Zn2SnO4 (P4122) with Mo on 12.5% of the Zn sites (3.1×10²¹ cm⁻³), periodic array of neutral dopants, site beside 6 O, at the undoped r2SCAN lattice, no spin-orbit coupling by HSE06 on r²SCAN geometries (remark: not checked against measurements; the valence band edge is ill-defined) => calculated mean energy of the majority-spin Mo d level in the gap (above the valence band edge) 1.93 eV, calculated bottom of the majority-spin Mo d level in the gap (above the valence band edge) 1.53 eV, calculated top of the majority-spin Mo d level in the gap (above the valence band edge) 2.13 eV, filling of the majority-spin Mo d level in the gap 100 %, share on Mo of the majority-spin Mo d level in the gap 78 %